| crystal | space group | theory | result |
|---|---|---|---|
| PdCsI₃ | Pm3̄m, no. 221 | r2SCAN+rVV10 | calculated bandgap 0.00 eV |
| Cu₂Rh | I4/mmm, no. 139 | r2SCAN | formation energy from the elements 0.07 eV/atom |